DFT results

According to RPBE, an oxygen-for-selenium substitution paired with a niobium-for-tungsten substitution (OSe–NbW) in 2H-tungsten(IV) selenide in P63/mmc (2H structure with measured lattice constants, Cs-symmetric defect in charge state -1) has a mean separation of the defect's oxygen atom from 2 neighbouring tungsten atoms of 2.074 Å.